First-principles data

formula & space group & case & theory & remark & result \\
\hline
BeTe & F$\bar{4}$3m, cubic & (111) coherent twin boundary, twinned by rotation, polarity preserved & HSE06 on r2SCAN geometries & not checked against measurements & fault energy per unit area 11.5 mJ/m² \\
Al$_{3}$O$_{3}$N in non-crystalline form & - & one Ar atom & r2SCAN+rVV10 & not checked against measurements; a learned potential made the glass; in some cells one of the path's saddles is unconfirmed, so the barrier may be too low, or a lower path may be missing & median of E$_{TS}$ − E$_{gas}$ for permeation over 5 cells (TS: highest point of the easiest path through the glass, gas: free-gas reference state) 5.53 eV; median ZPE-corrected permeation barrier over 5 cells, from the free gas to the highest point of the easiest path through the amorphous network 5.56 eV; median percolation barrier for diffusion through 5 glass cells, each measured from its deepest site 3.45 eV; ZPE-corrected E$_{a}$ for diffusion (energy maximum on the lowest-barrier route through the amorphous solid, relative to the deepest site, median of 5 cells) 3.45 eV \\
bare Ru(0001) & - & tricarbonyl(trimethylenemethane)ruthenium adsorbed on a full inhibitor layer of iodoethane (bound by EtI → C2H4* + I* + ½ H2; 2.5 per nm²), 1.57 nm² cell, gas at 10 Pa & transition-state theory on r2SCAN+rVV10 & not checked against measurements; with estimated vibrations & log10 θ$_{eq}$ of the intact molecule at 250 °C, neglecting reactions -7.9 \\
Al(CH$_{3}$)$_{2}$Cl* + TiF$_{4}$* → Al(CH$_{3}$)$_{2}$ClF* + TiF$_{3}$* step on the (110) surface of Al$_{3}$Ti with Al termination & - & - & optB88-vdW//rev-vdW-DF2 & this method puts whole depositions too far uphill; an adsorbate has partly split & ΔE$_{rxn}$ (species adsorbed separately) 0.14 eV \\
the reaction cyclo[CH(SiI)CHCHCHCH]* → (Cp)* + SiI* on Si-terminated hexagonal MoSi2(10-11) & - & - & rev-vdW-DF2 & not checked against measurements & ΔE$_{rxn}$ (species adsorbed separately) 0.46 eV \\
O vacancy near the interface of the (001) face of monoclinic HfO$_{2}$ on amorphous SiO$_{2}$ & - & 6.0 Å into the amorphous SiO2 from interface 1, total charge 0, reaction: Si-Si + H2O → Si-OH + H-Si & HISS + transition-state theory with a kT/h prefactor & one path at one site in one model; may include a change elsewhere in the stack; not checked against measurements & base-10 logarithm of the zero-point-corrected forward rate in s⁻¹ at 125 °C -11.4; base-10 logarithm of the zero-point-corrected forward rate in s⁻¹ at 400 °C -1.2; log10 of the ZPE-corrected reverse rate constant in s⁻¹ at 125 °C -20.2; log10 of the ZPE-corrected reverse rate constant in s⁻¹ at 400 °C -6.4 \\
Co(0001) (clean surface) & - & O atom (bonded to 3 Co of the surface; one of 2 alike) of reacted O2 (split into 2 × O (on Co)), areal coverage of 1.19 per square nanometer & r2SCAN+rVV10 & other products may be lower & distance from O to the nearest surface Co atom 1.85 Å; d$_{max}$(O–Co_surf) 1.86 Å; vertical offset Δz from the highest non-H atom of the pre-adsorption surface 1.2 Å \\
V_O filled by one H in amorphous Ga-Zn-O, Ga:Zn = 1:1 & - & averaged over 9 sites with neighbourhood 2 Ga + 1 Zn & HSE06 hybrid DFT & a learned potential made the glass; not checked against measurements; leaves out levels buried in the valence band; some of its traps are shallow in r2SCAN, and may ionise in a larger cell & occupied defect Kohn–Sham eigenvalue relative to the CBM, charge -1 -1.75 eV \\
dissociation of adsorbed SiHOC(CH$_{3}$)(CHC(CH$_{3}$)(O)) into acac* and SiH* on Rh(111) & - & acac: acetylacetonate & RPBE//rev-vdW-DF2 & not checked against measurements & ΔE$_{rxn}$ (species adsorbed separately) 0.29 eV \\
an O vacancy near the interface of amorphous Al2O3 on amorphous InGaZnO4 & - & 1.2 Å into the amorphous Al2O3 from interface 1, at a site bonded to 2 Al + 1 Ga & r2SCAN meta-GGA & one site in one model; a metastable level in HSE06; includes a wider rearrangement of the stack; not converged with the cell's size; the same calculation in HSE06 missed its lab check & thermodynamic charge-state transition energy (+1/0) measured from the valence band top of amorphous InGaZnO$_{4}$ 1.51 eV \\
ZnInGaO4 & R3m & Ta on In's site, ordered model, charge +2, no free-carrier scattering, 1e20 defects/cm³, averaged over directions & r2SCAN + T-matrix and Boltzmann transport & this method missed its lab check on dopants that give free carriers; the defect's scattering is probably a little low; the real, disordered material conducts heat much less well & lattice thermal conductivity (LTC) at T = 200 K 32.3 W/m-K; lattice thermal conductivity (LTC) at T = 400 K 14.7 W/m-K; lattice thermal conductivity (LTC) at T = 600 K 9.70 W/m-K \\
acidic Si–N hydrolysis (cluster: Si(CH$_{3}$)$_{2}$(NH$_{2}$)-NHSiH$_{3}$, model for: SiCN, etchant: aq. H$_{3}$O⁺) & - & 3 additional explicit water molecules, 1 M etchant, associative mechanism & ωB97M-V/SMD//B3LYP-D4 & this method missed its lab check; the change with temperature is unreliable; ωB97M-V's Si-N barriers are far below those from measured etch rates & largest free energy barrier at 80 °C measured from the reactants or any preceding minimum 49.9 kJ/mol; decadic logarithm of the Eyring–Polanyi rate per bond in s⁻¹ at 80 °C with etchant at 1 mol dm⁻³ 5.5; largest free energy barrier at 160 °C measured from the reactants or any preceding minimum 54.2 kJ/mol; decadic logarithm of the Eyring–Polanyi rate per bond in s⁻¹ at 160 °C with etchant at 1 mol dm⁻³ 6.4 \\